DFT results

At the WC level, NiCr2S4 [#12] shows a total magnetic moment per atom of 0.62 μB/atom. According to r2SCAN, Cr2Al [P-3m1] (spins parallel) has a total magnetic moment per atom of 0.00 μB/atom. According to PBEsol, Ba2LaRuO6 [#148] (+0.8% uniaxial strain along [1-100]) has a total magnetic moment per atom of 0.30 μB/atom. According to r2SCAN, Hf5MnCo4 [#123] has a total magnetic moment per atom of 0.32 μB/atom. According to r2SCAN, CaFeOTe [#63] has a total magnetic moment per atom of 0.00 μB/atom. According to PBEsol+SOC, Mn2CuPb [#216] has a total magnetic moment per atom of 0.11 μB/atom. At the PBEsol level, ReAu3Cu [#15] (-2% biaxial strain in the (100) plane) shows a total magnetic moment per atom of 0.23 μB/atom. According to r2SCAN, Co6BSnPb [#216] has a total magnetic moment per atom of 0.83 μB/atom. According to HSE12, Mn2C [#58] (spins parallel) has a total magnetic moment per atom of 1.84 μB/atom. According to r2SCAN, FeNiSi [#194] has a total magnetic moment per atom of 0.88 μB/atom. At the r2SCAN level, La3Mn2N3P2 [I4/mmm] shows a total magnetic moment per atom of 0.37 μB/atom. At the r2SCAN+D3(BJ) level, CuV3O8 [#12] (-1% biaxial strain in the (010) plane) (remark: doubtful: the result may have an error that comes from the set-up or the analysis) shows a total magnetic moment per atom of 0.17 μB/atom. According to r2SCAN, Ta2Cr2AlC3 [#194] has a total magnetic moment per atom of 0.37 μB/atom. According to TM, KGdTe2 [#166] has a total magnetic moment per atom of 1.75 μB/atom. At the r2SCAN level, UFeS3 [#63] (+0.8% uniaxial strain along [001]) (remark: doubtful: the cell isn't fully relaxed) shows a total magnetic moment per atom of 1.20 μB/atom. According to r2SCAN, CrPt5 [#123] (-1% biaxial strain in the (001) plane) has a total magnetic moment per atom of 0.40 μB/atom.